CuLa2Sr (P4mm, tetragonal); SG4; ΔH_f: 0.05 eV atom⁻¹
Cd2KCsSPo2 (Cm, monoclinic); r2SCAN; ΔH_f: -0.89 eV atom⁻¹